Calculated properties

Formula & Symmetry & Method & Elastic constant C$_{44}$ [GPa] & ν (Hill average) & Speed of sound (longitudinal, polycrystalline) [km s⁻¹] & Speed of sound (shear waves, polycrystal) [km s⁻¹] & Elastic-constant Debye temperature T$_D$ [K] \\
\hline
TiVN & P4/mmm, no. 123 & PET-OMat-S (machine-learned potential) & 65.81 & 0.316 & 7.817 & 4.051 & 596.8 \\